Calculations on MgPbSe2 [P-3m1, no. 164] with WC yield an effective mass of electrons of 0.27 m₀.

Calculations on CdHg3Te4 [I-42m, no. 121] with BEEF-vdW yield a theoretical Eg of 0.00 eV.

Calculations on cubic magnesium peroxide (biaxially strained by -1.5% in the (001) plane) with HSE06 yield a mean atomic volume of 9.2 Å3/atom.

Calculations on Rb2Na2ZrS3Se [P1] with PBEsol yield a Debye temperature (elastic) of 142.3 K.